Calculated properties

mBJ gives β-SnS (-1.2% uniaxial deformation along [001]) an electron band mass of 0.23 m0. In the lab, unstrained SnS (orthorhombic, Pnma) shows an electron mass of 0.45 m_e (density-of-states).
GLLB-SC predicts that a sheet of InS has an electron band mass of 0.67 m0.
vdW-DF-cx predicts that Sr2ZrSnO6 [#87] (+2.25% biaxial strain parallel to (001), zero out-of-plane strain) has an electron band mass of 0.48 m0.
r2SCAN+D3(BJ) gives Li4TaBiNb2O12 [#146] (+3% strain along [0001], no Poisson relaxation) an electron band mass of 2.44 m0.
GGA-PBE predicts that Mg4GeSiO8 [#156] has an electron band mass of 0.41 m0.
GGA-PBEsol predicts that Na4FeO3 [#9] (-1% uniaxial deformation along [001]) has an electron band mass of 0.45 m0.
rev-vdW-DF2 predicts that MgSnS2 [#99] has an electron band mass of 0.35 m0.
r²SCAN predicts that Zn6SSe3Te2 [#156] has an electron band mass of 0.14 m0.
GLLB-SC predicts that GaAlSb2 [#160] (-4.5% uniaxial deformation along [11-20]) (remark: doubtful) has an electron band mass of 0.18 m0.
GGA-PBE gives RbSrLaMoO6 [#216] an electron band mass of 0.74 m0.
GGA-PBEsol gives a 2D form of ZrTiSeS3O2 (isotropic in-plane strain of +2%) (remark: doubtful) an electron band mass of 0.62 m0.
GGA-PBEsol gives ZnTe [#186] (+0.75% uniaxial deformation along [11-20]) an electron band mass of 0.09 m0. Experimentally, unstrained ZnTe (cubic (Td), F-43m) has an electron mass of 0.12 m_e (single crystal).